First-principles data

zinc-blende AsGa, Ga antisite on the As site paired with a Ga antisite on the As site, charge -1, spin 1/2, about C1 symmetry, nucleus: As with 4 Ga at 2.44 to 2.47 Å, 3.93 Å from the atom with the most spin by PBEsol on HSE06 geometries (remark: sensitive to the k-mesh; the isotropic part lacks core polarization; in a test radical the isotropic part was over 25% off the all-electron value) -> Fermi contact hyperfine constant of ⁷⁵As 55.3 MHz, axial hyperfine interaction parameter b for ⁷⁵As (where A∥ = a + 2b) 24.5 MHz